Simulation summary

Crystal  System  Theory  Remark  Result
D022 titanium trialuminide  -  PBEsol + Boltzmann transport with electron-phonon scattering  the same calculation in r2SCAN missed its lab check on Hall coefficients for a constant mean free path  295 K ordinary Hall coeff. (low field, B along a, − for electrons, + for holes) 0.223 ×10⁻¹⁰ m³/C; R_H (ordinary, B → 0, B ∥ c, T = 295 K, negative if electron-like) 1.87 ×10⁻¹⁰ m³/C; ordinary ⟨R_H⟩ (295 K, B → 0, orientation average) 0.771 ×10⁻¹⁰ m³/C; lattice-scattering-limited Hall mobility at 295 K based on averages over directions 7.9 cm2/V·s
SiMe3(OMe) adsorbed on amorphous SiO2 with 4.1 OH per nm²  coverage 0.69 per nm², intact  CCSD(T)-corrected RPA+rSE//r2SCAN+rVV10  not checked against measurements; one small patch, and a learned potential made the glass; the surface is metastable, as it has a lower form  adsorption energy, defined as E(adsorbate/surface) − E(surface) − E(free adsorbate) -0.94 eV
Si(100)-(2×1), with one H on each dimer atom  etch step (*Si)2SiBr2 + HBr(g) → (*Si)SiBr3 + *SiH (HBr breaking the Si-Si back bond; once the site has reacted with 1 HBr), 1.18 nm² cell  transition-state theory on rev-vdW-DF2//r2SCAN+rVV10  r2SCAN+rVV10 missed its lab check on barriers  log₁₀ of the barrier-crossing rate (s⁻¹ per free site) from the gas phase at 25 °C and 1 Torr -14.3; log₁₀ of the barrier-crossing rate (s⁻¹ per free site) from the gas phase at 250 °C and 1 Torr -6.9; log₁₀ of the barrier-crossing rate (s⁻¹ per free site) from the gas phase at 600 °C and 1 Torr -2.9; log10 k (k in s⁻¹, reaction from the adsorbed state, 25 °C) -8.0; log10 k (k in s⁻¹, reaction from the adsorbed state, 250 °C) 0.6
otherwise H-covered 3C-SiC(001)-2×1  band of the C-H stretch of CH bonded to C and Si (2 modes per cell) at the reacting site after the step C2H2(g) → C2H2* (at the two atoms of one dimer (bare Si and bare Si)), 1.5 nm² cell  r2SCAN+rVV10  the product may have lower forms  intensity-weighted centroid of the harmonic frequencies 3087 cm^-1; anharmonic wavenumber ν̃_anh (Morse approximation) 2954 cm^-1; harmonic wavenumber with deuterium substituted for hydrogen 2286 cm^-1
h-boron nitride  Re_B defect  r2SCAN+rVV10 with HSE06 band edges  spin-orbit coupling matters here, and is left out; less sure for a partly filled d or f shell; the host's gap may be too narrow  transition level ε(+1/0) measured from the VBM 2.28 eV; transition level ε(+1/0) measured down from the CBM 3.24 eV; transition level ε(0/-1) measured from the VBM 3.98 eV; transition level ε(0/-1) measured down from the CBM 1.53 eV; transition level ε(-1/-2) measured from the VBM 5.11 eV; transition level ε(-1/-2) measured down from the CBM 0.40 eV
SiO2 on the polar faces of GaN  Si atom (bonded to 4 O at 1.58 to 1.68 Å; 2.4 Å from the defect's centre; 2.4 Å into the amorphous SiO2 from the interface at the N face (000-1) of GaN) at interstitial H (charge +1; 3.6 Å into the amorphous SiO2 from the interface at the N face (000-1) of GaN) in a stack  PBEsol ΔSCF on HSE06 geometries  atoms' shifts narrowly missed their lab check; one small model of the interface; the frozen core made Si's shifts 12% too large in test molecules  core-level shift (CLS) of Si 2p from its mean binding energy inside the pristine (defect-free) amorphous SiO2 0.61 eV; Si 2p binding energy shift due to initial-state effects, relative to the line averaged over the interior of the amorphous SiO2 before the defect is introduced 0.92 eV; Si 2p binding energy shift arising from final-state effects, relative to the average line inside the amorphous SiO2 in the absence of the defect -0.31 eV
CH3CC on Si-terminated tetragonal MoSi2(112)  -  rev-vdW-DF2  the surface itself rearranges  Bader charge on the adsorbate (net) -2.22 e; Δφ on adsorption at 1.24 nm² per adsorbate -0.15 eV; highest harmonic wavenumber of the adsorbate 2979 cm^-1
reaction Al(N(CH3)2)2(EtCp)* → Al(N(CH3)2)(EtCp)* + N(CH3)2* on Al-terminated RuAl(100)  -  rev-vdW-DF2  this method puts whole depositions too far uphill  energy of reaction with all species adsorbed separately 0.60 eV
aqueous cleavage of the Si-N bond of Si(SiH3)(NH2)2-NHSiH3 (a cluster model of silicon-rich nitride) by HF with H3O⁺  3 further explicit waters, etchant at 1 mol/L, its parts already together, an alternative to the lowest path found, associative path  ωB97M-V/SMD//B3LYP-D4  this method missed its lab check; ωB97M-V's Si-N barriers are far below those from measured etch rates  Gibbs energy of activation at 25 °C taken as the largest increase from the reactants or any preceding minimum 34.4 kJ/mol
copper  vacancy-assisted diffusion of substitutional Al on Cu sites, path: the lowest for long-range travel  DFT (PBEsol)  a rival form or path lies close; this method missed its lab check  lowest eigenvalue of the saddle-point elastic dipole tensor relative to the orientation-averaged ground state (positive for lattice expansion) -0.8 eV; intermediate principal value of the saddle-point elastic dipole tensor relative to the orientation-averaged ground state (positive = expansive) -0.2 eV; max. principal value of the migration dipole tensor, transition state minus orientational average of the ground state (> 0 for expansion) 5.9 eV
CH3C(CH2)CHC(CH2)CH2 adsorbed on Ru(10-15)  -  optB88-vdW//rev-vdW-DF2  the same calculation in rev-vdW-DF2 missed its lab check  energy of formation from CH4(g) and H2(g) 3.85 eV
an isolated pair of neutral Ir and Hg atoms  lowest electronic state found  scalar-relativistic r2SCAN  -  HOMO level at 1.6 Å separation -4.85 eV; HOMO level at 1.8 Å separation -4.68 eV; HOMO level at 2 Å separation -4.55 eV; HOMO level at 2.2 Å separation -4.90 eV; HOMO level at 2.4 Å separation -5.09 eV; HOMO level at 2.6 Å separation -4.94 eV